DFT results

InP, defect pair of H at an interstitial site and N incorporated on the P sublattice, +1 charge state, C_3v configuration by r2SCAN => length of the H–N bond at the defect center in a supercell of 64 lattice sites with single-k-point sampling 1.027 Å, total spin magnetic moment 0 μB
α-quartz GeO$_2$ (P3$_1$21), defect pair of Y incorporated on the Ge sublattice and F incorporated on the O sublattice, charge +1, spin 1/2, about C1 symmetry, nucleus: O with 1 Ge at 1.80 Å and 1 Y at 2.63 Å, with the most spin by HSE06 => smallest-magnitude principal value of the ¹⁷O hyperfine tensor 90.6 MHz, ¹⁷O principal hyperfine coupling constant (middle by magnitude) 94.3 MHz, oxygen-17 hyperfine interaction tensor eigenvalue farthest from zero -317 MHz, core spin-polarisation contribution to A$_{iso}$(¹⁷O) 116 MHz
TiCpCl3 adsorbed on Si-terminated C54-TiSi2(111) precovered with 17.6 Ti per nm², 1.36 nm² of surface per periodic cell by r2SCAN+rVV10//rev-vdW-DF2 (remark: the same calculation in rev-vdW-DF2 missed its lab check on clean surfaces; the program warned about an electronic state; an adsorbed state may be short-lived; it may split as it lands) => chemisorption or physisorption energy (negative if bound) -4.67 eV
interface between SiO$_2$ and Si(001) in model 3, Si dangling bond (backed by three Si, a centre of the Pb family) near the interface, 0.9 Å into the Si from interface 1, total charge 0, reaction: Si-H + H′2 → Si-H′ + HH′ by r2SCAN (remark: one path at one site in one model; only H's modes are counted; the same calculation in HSE06 missed its lab check) => zero-point vibrational energy (ZPVE) correction to the forward barrier height, with H -0.041 eV, ZPE correction to E$_a$,fwd with D in place of H -0.029 eV, zero-point contribution to the barrier of the back reaction with hydrogen -0.052 eV, change in reverse barrier height due to zero-point energy, D case -0.037 eV, change in reaction energy due to zero-point energy, for hydrogen 0.012 eV, zero-point energy correction to the reaction energy, with deuterium 0.008 eV